Computed values

crystal; space group; system; theory; remark; result
Ni₄RhFe; Amm2, No. 38; -; r2SCAN; -; formation enthalpy -0.06 eV/atom
AuAgCuZn; F-43m; -; WC; -; formation enthalpy -0.09 eV/atom
Al3Ga2PAs4; Imm2; at 2 GPa; PET-OMAD-S (machine-learned potential); -; volume 21.7 Å^3/atom
PtSn₂SSe₅; P3m1, No. 156; under 2 GPa pressure; HSE06; -; computed band gap 0.47 eV
SnNiRhHf; F4̄3m, No. 216; -; r2SCAN-L; -; volume 16.3 Å^3/atom
Ni₂ZrSc; P4/mmm, No. 123; in the unit cell of ScZrRu₂; HISS+SOC; -; computed band gap 0.00 eV
SnFeRuZr; F4̄3m, No. 216; -; SevenNet-0 (machine-learned potential); -; volume 16.3 Å^3/atom
ErHBr2; P63/mmc; -; LDA+U; -; largest local magnetic moment (spin contribution) 2.955 μB
Al₄NP₂As; R3m, No. 160; -; GFN1-xTB (tight binding); -; volume 19.3 Å^3/atom
Al₂Mn; P4/mmm, No. 123; -; v2-sregTM; -; "N(E) within ~0.2 eV of E_F 0.464 states/eV per atom; average v_F 4.602 10⁵ m/s; spin polarisation of the electronic states near the Fermi level -22.77 %; largest local magnetic moment (spin contribution) 1.778 μB"
Al₆Os₃Ti₂Hf; Imm2, No. 44; -; HSE06; doubtful; conduction-band effective mass 0.33 m₀
W₂CaBaO₈; I4̄m2, No. 119; -; PBEsol; without LO-TO splitting; highest Γ-point phonon frequency 967 cm^-1
Al₂GaPAs₂; I4̄m2, No. 119; (001) biaxial strain, ε = +3.6%; DD-RSH-CAM; -; computed minimum direct energy gap 1.673 eV
Pt₄NbTa₇; I4mm, No. 107; -; optB88-vdW; doubtful: it includes the strain energy of another functional's geometry; formation enthalpy -0.43 eV/atom
TiBiCuS₄; Imma, No. 74; in the unit cell of CuBiHfS₄; r2SCAN; without LO-TO splitting; highest Γ-point phonon frequency 316 cm^-1
TiNiC; P-62m; -; PBEsol; doubtful; room-temperature resistivity 96.4 micro-ohm cm